Computed values

r2SCAN predicts that BOTi3 [Cmcm] has a titanium 3d density of states at the Fermi energy per eV per titanium atom of 0.90, a boron 2p density of states at the Fermi energy per eV per boron atom of 0.15 and an oxygen 2p density of states at the Fermi energy per eV per oxygen atom of 0.047. r2SCAN predicts that CaLa2Pd [Pnma] has a calcium 3d density of states at the Fermi energy per eV per calcium atom of 0.34, a lanthanum 5d density of states at the Fermi energy per eV per lanthanum atom of 0.92, a lanthanum 4f density of states at the Fermi energy per eV per lanthanum atom of 0.070 and a palladium 4d density of states at the Fermi energy per eV per palladium atom of 0.090.